DFT results

N vacancy with added O near the interface of Si3N4 on the polar faces of Al0.25Ga0.75N, amorphous Si3N4 on Al0.25Ga0.75N(000-1) (N face), interface no. 2, 1.4 Å from the interface into the Si3N4 by HSE06 (remark: one site in one model; shallow levels aren't counted) → thermodynamically stable charge state for EF at the Al0.25Ga0.75N valence band maximum 1 e, stable charge state at the CBM of Al0.25Ga0.75N -1 e